{"formula": "a-InGaZnO₄ obtained at a quenching rate of 3 K ps⁻¹", "case": "In atom (with a share of the trapped electrons; neighbours O at 2.14, 2.31 and 2.35 Å; nearest metal Zn at 2.77 Å; 2.56 Å from the defect) at interstitial H (charge -1; as a hydroxyl; nearest metals Ga at 2.4 Å, In at 2.6 Å, Ga at 2.7 Å, Ga at 2.9 Å and Zn at 3.1 Å)", "xc": "HSE06 ΔSCF on r2SCAN geometries", "remark": "not checked against measurements; a learned potential made the glass; metals trap two of the electrons, and in HSE06 such forms are almost never as stable as charge +1; without the cell's charged background, about 0.2 eV higher per unit of positive charge", "In 3d core-level shift (CLS) from the mean In binding energy in the pristine film [eV]": -0.15}